First-principles data

| Crystal | Case | Theory | Remark | 5-site average of the K-edge NEXAFS centroid shift for O bonded to 1 In and 2 Ga, with respect to the same atom in the defect-free cell [eV] | Average defect-induced shift in the spectral centroid of the O K edge, same atom with and without the defect, for the 6 absorbing sites bonded to 1 In, 2 Ga and 1 Zn [eV] | Average defect-induced shift in the spectral centroid of the O K edge, same atom with and without the defect, for the 3 absorbing sites bonded to 1 In, 1 Ga and 1 Zn [eV] | Average defect-induced shift in the spectral centroid of the O K edge, same atom with and without the defect, for the 3 absorbing sites bonded to 1 In, 1 Ga and 2 Zn [eV] |
|---|---|---|---|---|---|---|---|
| amorphous In-Ga-Zn-O (In:Ga:Zn = 1:3:2) | O atom (of those within 4 Å) whose 1s level changes most at an O vacancy (charge +2) | r2SCAN with a full core hole | such values missed their lab check; a learned potential made the glass; some sites include a lasting rearrangement of the glass | -0.02 | -0.21 | -0.03 | -0.06 |